Calculated properties

Compound & Case & Method & Remark & Result \\
\hline
hcp Ru(0001) with a flat, clean surface & 101 Å² surface cell & r2SCAN + Boltzmann transport & this method missed its lab check & diffuse scattering fraction 1 - p (0 for specular scattering) 0.035; (ρ_film − ρ0)·t/2 for a thick film with two identical surfaces 0.25 μΩ cm nm; drift-momentum loss fraction 1 − p on electron scattering, as calculated before relaxation (specular = 0) 0.035; excess resistivity × film thickness per surface, thick-film limit, assuming completely diffuse surface scattering 7.15 μΩ cm nm \\
fluorinated monoclinic HfO2(001) with 7.6 × 10¹⁴ bridging F atoms/cm² & surface Hf atom (bonded to 4 O and 2 F, and to Cl of the adsorbate; 0.9 Å below the adsorbate-free surface's top heavy atom) beside reacted SiMe3Cl (split into C3H9Si (on O) and Cl (on Hf)), coverage 0.95 per nm² & r2SCAN ΔSCF on r2SCAN+rVV10 geometries & its lab check passed, but had no case like this; one of several forms of this termination; the surface is metastable, as it has a lower form; its calibration, in a metal, may not carry over; other products may be lower; less sure for a transition metal in a compound & hafnium 4f7/2 ionisation energy referred to the adsorbate-free surface's vacuum level after calibration against a single measured line 23.06 eV \\